rev-vdW-DF2 run on NbWMoS6 [P3m1, trigonal], -1.5% uniaxial strain along [11-20] finished: N(E) within ~0.2 eV of EF = 0.296 states/eV per atom
DFT-r2SCAN run on PtInPb [P4/nmm, tetragonal] finished: N(E) within ~0.2 eV of EF = 0.346 states/eV per atom
r2SCAN+rVV10 run on Mg2HfSbO6 [R3, rhombohedral] (remark: doubtful: the average over energy may be far from the value at the Fermi level itself, and can even change the other way) finished: N(E) within ~0.2 eV of EF = 0.426 states/eV per atom
AM05 run on Sc4Ir3 [R-3m, rhombohedral] finished: N(E) within ~0.2 eV of EF = 0.590 states/eV per atom
r2SCAN+rVV10 run on Ga5N4Sb [R3m, rhombohedral], +1% biaxial strain in the (0001) plane, other dimensions held finished: N(E) within ~0.2 eV of EF = 0.123 states/eV per atom, energy relative to the unstrained structure = 2.833 meV/atom, mean in-plane stress σ∥ (positive = tensile) = 3.274 GPa
DFT-PBEsol run on Nb3W5 [Im-3m] finished: N(E) within ~0.2 eV of EF = 0.465 states/eV per atom, arithmetic mean of the Voigt and Reuss shear moduli = 112.2 GPa, E_VRH = 295.6 GPa, elastic stiffness coefficient c11 = 456.8 GPa, elastic stiffness coefficient c12 = 176.4 GPa, elastic stiffness coefficient c44 = 96.64 GPa
DFT-r2SCAN run on RuRh3Al4 [P4/mmm] finished: N(E) within ~0.2 eV of EF = 0.174 states/eV per atom
DFT (LDA) run on Mg2Ge2Se3Te3 [Cm], -2% biaxial strain in the (001) plane finished: N(E) within ~0.2 eV of EF = 0.167 states/eV per atom
DFT-PBEsol run on Cs3RbK2BiAs [P3m1, trigonal] finished: N(E) within ~0.2 eV of EF = 0.499 states/eV per atom
DFT-r2SCAN run on ZrAgGe2 [P4/nmm, tetragonal], on the lattice of ZrCuGe2 (remark: doubtful) finished: N(E) within ~0.2 eV of EF = 0.383 states/eV per atom
optB88-vdW run on Tl2InBi3 [P4/mmm, tetragonal] finished: N(E) within ~0.2 eV of EF = 0.512 states/eV per atom
DFT-PBEsol run on Sr2Au2Bi [Cmmm, orthorhombic] finished: N(E) within ~0.2 eV of EF = 0.277 states/eV per atom
DFT-r2SCAN run on AuAg2S2 [C2/m, monoclinic] finished: N(E) within ~0.2 eV of EF = 0.143 states/eV per atom
vdW-DF-C09 run on CaScIn6 [P4/mmm, tetragonal] finished: N(E) within ~0.2 eV of EF = 0.546 states/eV per atom
DFT-PBEsol run on ZrNbC2 [P4/mmm, tetragonal] finished: N(E) within ~0.2 eV of EF = 0.312 states/eV per atom, average band velocity magnitude at EF = 6.752 10⁵ m/s
DFT-PBEsol run on B2 FeSi, -1.5% uniaxial strain along [001], other dimensions held finished: N(E) within ~0.2 eV of EF = 0.351 states/eV per atom, energy relative to the unstrained structure = 3.679 meV/atom, uniaxial stress (tension positive) = -7.639 GPa
PBEsol+SOC run on RhPtAg2Al4 [P4mm] finished: N(E) within ~0.2 eV of EF = 0.349 states/eV per atom
DFT-r2SCAN run on LaInGa [P63/mmc, hexagonal], on the lattice of LaHgGa finished: N(E) within ~0.2 eV of EF = 0.565 states/eV per atom
rev-vdW-DF2 run on PtNb2Se6 [C2/m, monoclinic], at 3 GPa finished: N(E) within ~0.2 eV of EF = 0.215 states/eV per atom
LDA (VWN) run on Ti7FeN2 [Fm-3m, cubic] (remark: not the ground state) finished: N(E) within ~0.2 eV of EF = 0.941 states/eV per atom, spin polarization near the Fermi level = 18.86 %, largest local magnetic moment (spin contribution) = 2.184 μ_B
LAK run on Ta5Cr4 [I4/mmm, tetragonal], -1% biaxial strain in the (110) plane finished: N(E) within ~0.2 eV of EF = 0.788 states/eV per atom
WC run on PtIrCu2Al6 [P3m1, trigonal] finished: N(E) within ~0.2 eV of EF = 0.212 states/eV per atom
DFT-r2SCAN run on U2SbN2 [P-3m1, trigonal] finished: N(E) within ~0.2 eV of EF = 0.744 states/eV per atom, spin polarization near the Fermi level = 75.99 %, largest local magnetic moment (spin contribution) = 1.401 μ_B
DFT-PBEsol run on CrPt4 [I4/m, tetragonal] (remark: not the ground state) finished: N(E) within ~0.2 eV of EF = 1.276 states/eV per atom, spin polarization near the Fermi level = 11.12 %, largest local magnetic moment (spin contribution) = 1.457 μ_B